Calculated properties

| Compound | Case | Method | Remark | C_Q (e²qQ/h) of ⁶⁷Zn [MHz] | Asymmetry ηQ of the quadrupole coupling tensor |
|---|---|---|---|---|---|
| InGaZnO4 in a low-density amorphous state at 5.53 g/cm³ | Zn atom (bonded to 4 O; 3.14 Å from the defect) at interstitial H (charge -1; as H on metal; nearest metals Zn at 1.6 Å, Ga at 2.0 Å, Zn at 3.0 Å, Zn at 3.1 Å and In at 3.2 Å) | r²SCAN | such values missed their lab check; a learned potential made the glass; usually not the lowest form at this charge | 29.0 | 0.55 |